DFT results

As measured, LiNiO2 (R-3m) has a = 2.878, c = 14.19 Å (α-NaFeO2 type) and a density of 4.78 g/cm³.
Q: What does DFT (PBE) give for layered LiNiO₂ (R3̄m)?
A: The unit-cell edge length a is 2.895 Å, the c-axis length is 14.19 Å, the density is 4.721 g/cm³ and the average distance from each atom to its closest neighbor is 2.012 Å.

Q: What does r2SCAN+D3(BJ) give for NbMoS₃Se (P3m1) (at p = 1.5 GPa)?
A: The volume per atom is 18.7 Å3/atom.

Task: estimate the DFT-LDA result for In2AlPAs2 (Cm).
Answer: theoretical minimum direct energy gap 0.674 eV

Task: estimate the DFT (PBEsol) result for CuAu-ordered Al₀.₅Ga₀.₅N ((001) in-plane biaxial strain of +2%, no out-of-plane cell relaxation).
Answer: E(ε) − E(0) 11.34 meV per atom and mean biaxial stress (tension positive) 7.984 GPa

Q: What does r2SCAN meta-GGA give for HfSiC₂ (P6₃mc)?
A: The εs is 16.8.

Q: What does PBE+U give for Mg₂NiAs₂O₈ (P2₁/c)?
A: The magnetic moment per atom is 0.00 μ_B/atom.

Task: estimate the PBE+D3(BJ) result for InGaSe₂Te (R3m) (using the AsGaSe₂Te cell parameters).
Answer: average DOS within approximately ±0.2 eV of the Fermi level 0.334 states/eV per atom

Q: What does LAK give for Na2V3S6Te (P-62m) (+2.25% shear strain between [0001] and [1-100])?
A: The average DOS within approximately ±0.4 eV of the Fermi level is 0.418 states/eV per atom.

Task: estimate the DFT (PBEsol) result for EuSiSb₂ (P3m1).
Answer: theoretical electronic band gap 0.00 eV

Task: estimate the PBE+D3(BJ) result for ordered W₀.₂₅Mo₀.₇₅S₂ (Cmcm).
Answer: conduction-band effective mass 0.67 m₀

Q: What does MACE-MPA-0+D3(BJ) (machine-learned potential) give for ordered Hf₀.₅Ti₀.₅Se₂ (I4₁/amd)?
A: The softest optical mode frequency at q = 0 (negative if unstable) is -35.50 cm⁻¹.

Q: What does DFT (PBEsol) give for aktashite (Cu₆Hg₃As₄S₁₂) (under uniaxial strain of -3% in the [0001] direction, other dimensions fixed) (remark: doubtful)?
A: The E(ε) − E(0) is 6.170 meV per atom.